DFT results

formula; symmetry; system; method; remark; result; experiment
Fe4HfZr; P-6m2; -; PET-OMat-S (machine-learned potential); -; "polycrystalline shear modulus in the Voigt-Reuss-Hill approximation 61.15 GPa; VRH Young's modulus 153.8 GPa; elastic stiffness coefficient c11 184.9 GPa; elastic stiffness coefficient c12 57.39 GPa; elastic stiffness coefficient c13 64.09 GPa; elastic stiffness coefficient c33 213.7 GPa"; -
In2SeTe; R3m; two-dimensional structure, 2L; r2SCAN+D3(BJ); -; hole effective mass (harmonic mean over directions) 2.252 m0; -
fluorite-type LuH2; Fm-3m; (111) surface, 11.6 Å film; GGA-PBE; -; electronic DOS in a window of about ±0.2 eV centered on the Fermi energy 0.207 states/eV per atom; -
MoSSe3W; P3m1; -; r2SCAN+D3(BJ); -; "a 3.267 Å; lattice parameter c 12.86 Å"; -
Al4AsGa4P7; P3m1; neutral Ga on the Al site (site 1 of 4), 48-atom host supercell, chemical potentials taken from the elemental phases; DFT-LDA; doubtful: it includes the strain energy of another functional's geometry; formation enthalpy 0.5 eV; -
SSe7Sn4; Pm; two-dimensional structure, 1-layer slab; r2SCAN+D3(BJ)-ATM; doubtful; VBM depth below vacuum 6.4 eV; -
Cd2HgS2Se (11-20) surface; P3m1; t_film = 8.5 Å; HSE06@PBE; -; VBM depth below vacuum 6.4 eV; -
L10 FePt; P4/mmm; (110) surface, 5.7 Å film; WC; doubtful: it includes the strain energy of another functional's geometry; surface formation energy 2.5 J/m^2; -
hcp Li; P6_3/mmc; -; optB88-vdW; -; electronic DOS in a window of about ±0.4 eV centered on the Fermi energy 0.429 states/eV per atom; -
hcp Cu (10-10) surface; P6_3/mmc; t_film = 8.7 Å; GGA-PBE; -; electronic DOS in a window of about ±0.2 eV centered on the Fermi energy 0.353 states/eV per atom; -
In2SSe; R3m; two-dimensional structure, 3L; DFT-LDA; doubtful; VBM depth below vacuum 5.9 eV; -
Al2B4N5P; C222; -; MACE-MPA-0 (machine-learned potential); -; "longitudinal sound speed in the polycrystalline material 10.76 km/s; polycrystalline transverse sound velocity 6.053 km/s; Debye characteristic temperature from elastic data 982.5 K"; -
Al3As7Ga4; Cm; -; DFT-LDA; -; "calculated largest E_g near the Fermi energy 1.058 eV; calculated highest occupied to lowest unoccupied eigenvalue gap 1.058 eV"; -
As2BGa (11-20) surface; R3m; t_film = 7.5 Å; HSE06@PBE; -; CBM depth below vacuum 4.0 eV; -
MgZnTe2; P3m1; (11-20) surface, 6.6 Å film; GGA-PBEsol; -; surface formation energy 0.3 J/m^2; -
B2CoFe2Ni; Fmm2; -; PET-OMat-S (machine-learned potential); -; formation energy from the elements -0.3 eV per atom; -
AgCuIn4 (100) surface; I422; t_film = 10.3 Å; vdW-DF-cx; -; vacuum work function 3.8 eV; -
NbS2; P6_3/mmc; two-dimensional structure, 2L; DFT-LDA; -; vacuum work function 6.4 eV; -
beta-GaSe; P63/mmc; sheet, 1 layer; PBE+D4; -; CBM depth below vacuum 3.8 eV; GaSe (phase not stated): electron affinity = 3.35 eV
N6Sc5Y; Pmmm; -; r²SCAN; -; "a 3.232 Å; b 4.591 Å; lattice parameter c 9.720 Å"; -
GePd3Pt3Si2; P31m; -; GGA-PBE; -; electronic DOS in a window of about ±0.4 eV centered on the Fermi energy 0.213 states/eV per atom; -
Cu3Li; I4/mmm; neutral Li on the Cu site (site 1 of 2), Li-rich limit, 32-atom supercell; PET-OMat-S (machine-learned potential); -; formation enthalpy -0.1 eV; -
C3N3Nb5Ti; Cm; -; GGA-PBEsol; -; electronic DOS in a window of about ±0.4 eV centered on the Fermi energy 0.389 states/eV per atom; -
GdPd3; Pm-3m; -; GGA-PBE; -; "mean carrier speed at the Fermi energy 4.908 10⁵ m/s; maximum site-projected spin moment 7.069 Bohr magnetons"; -